Computed values

AFQMC on cohesion (with the RPA's size correction) gives rock-salt AgBr [Fm-3m] an E_coh (AFQMC) of 2.64 eV per atom and a correlation share of E_coh of 43 %. Experimentally, AgBr (Fm-3m) has a cohesive energy of 496.8 kJ/mol (298 K).